Computed values

Calculations on neutral interstitial indium in Ca$_5$In (space group P4/mmm, tetragonal) (24-atom cell, Ca-rich) with r²SCAN+rVV10 yield a formation enthalpy of 1.18 eV.
Calculations on a hafnium-on-niobium substitution (6-fold site) in LuAlNb$_2$O$_8$ (space group P1, triclinic) (1 in 6) with N12 yield a total spin moment m$_s$ of the cell of 1.001 μB and a maximum site-projected spin moment of 0.638 μB.